DFT-LDA predicts that Al3P2As (Pmn21) (remark: doubtful) has a m_e* of 0.31 m_e. HSE gives ordered Mg₀.₂₅Hg₀.₇₅Se₀.₅Te₀.₅ (Cmm2) a m_e* of 0.06 m_e. vdW-DF2 predicts that GeMgN₂ (R3̄m) has a m_e* of 0.19 m_e. HSE predicts that Ca2AlNbO6 (I4/m) has a m_e* of 1.24 m_e. HSE gives Ag₂CaTe₂ (P3̄m1) a m_e* of 0.14 m_e. BEEF-vdW predicts that AsBeLi (P6₃mc) has a m_e* of 0.42 m_e. HSE gives Ag₂MgO₄Si (I4̄2m) a m_e* of 0.39 m_e. r2SCAN+D3(BJ) predicts that B₄Cl₃FSe₄ (Amm2) has a m_e* of 0.66 m_e. optB88-vdW predicts that Cs₃F₄Tl (R3m) has a m_e* of 0.63 m_e. DFT-LDA predicts that BeCd₂HgTe₄ (I4̄2m) has a m_e* of 0.08 m_e. DFT-LDA gives ordered Mg₀.₄Zn₀.₆O (I4̄m2) a m_e* of 0.24 m_e. r2SCAN+D3(BJ)-ATM predicts that ordered Mg₀.₂Hg₀.₄Zn₀.₄Te (R3m) has a m_e* of 0.07 m_e. r²SCAN predicts that NbO₄Y (Cmcm) has a m_e* of 0.95 m_e. r²SCAN predicts that ordered NaBr₀.₇₅I₀.₂₅ (Pm3̄m) has a m_e* of 0.32 m_e. LAK gives Ba₃O₉PbZr₂ (P3̄m1) a m_e* of 0.64 m_e. r²SCAN gives InGaAlN3 (Cm) a m_e* of 0.18 m_e.